gas-phase protolysis WH2Cp2 + (CH3)3CNH2 → WH((CH3)3CNH)Cp2 + H2 by transition-state theory with Eckart tunneling on PW6B95-D3(BJ)//ωB97X-D3(BJ) (remark: the same calculation in ωB97M-V missed its lab check on rates) → log10 of the high-pressure-limit rate constant (cm³ molecule⁻¹ s⁻¹) at 100 °C -52.8, log10 of the high-pressure-limit rate constant (cm³ molecule⁻¹ s⁻¹) at 200 °C -44.9, log10 of the high-pressure-limit rate constant (cm³ molecule⁻¹ s⁻¹) at 300 °C -39.7, log10 of the high-pressure-limit rate constant (cm³ molecule⁻¹ s⁻¹) at 400 °C -36.0
gas-phase formation of SnH₃Cl and HCl from SnH₂Cl₂ and H₂ by protonolysis by transition-state theory with Eckart tunneling on PW6B95-D3(BJ)//ωB97X-D3(BJ) (remark: the same calculation in ωB97M-V missed its lab check on rates) → log10 of the high-pressure-limit rate constant (cm³ molecule⁻¹ s⁻¹) at 100 °C -35.7, log10 of the high-pressure-limit rate constant (cm³ molecule⁻¹ s⁻¹) at 200 °C -30.7, log10 of the high-pressure-limit rate constant (cm³ molecule⁻¹ s⁻¹) at 300 °C -27.4, log10 of the high-pressure-limit rate constant (cm³ molecule⁻¹ s⁻¹) at 400 °C -25.0
the gas-phase addition OsO4 + HBr → OsO3(OH)Br by transition-state theory with Eckart tunneling on ωB97M-V//ωB97X-D3(BJ) (remark: not checked against measurements; may be far slower at low pressure) → log10 of the high-pressure-limit rate constant (cm³ molecule⁻¹ s⁻¹) at 100 °C -24.8, log10 of the high-pressure-limit rate constant (cm³ molecule⁻¹ s⁻¹) at 200 °C -22.2, log10 of the high-pressure-limit rate constant (cm³ molecule⁻¹ s⁻¹) at 300 °C -20.5, log10 of the high-pressure-limit rate constant (cm³ molecule⁻¹ s⁻¹) at 400 °C -19.2
the gas-phase protolysis Rh(EtCp)(chd) + HCl → Rh(chd)Cl + EtCpH, EtCpH: 1-ethylcyclopentadiene, chd: 1,3-cyclohexadiene by transition-state theory with Eckart tunneling on ωB97M-V//ωB97X-D3(BJ) (remark: this method missed its lab check on rates) → log10 of the high-pressure-limit rate constant (cm³ molecule⁻¹ s⁻¹) at 100 °C -26.2, log10 of the high-pressure-limit rate constant (cm³ molecule⁻¹ s⁻¹) at 200 °C -23.5, log10 of the high-pressure-limit rate constant (cm³ molecule⁻¹ s⁻¹) at 300 °C -21.8, log10 of the high-pressure-limit rate constant (cm³ molecule⁻¹ s⁻¹) at 400 °C -20.5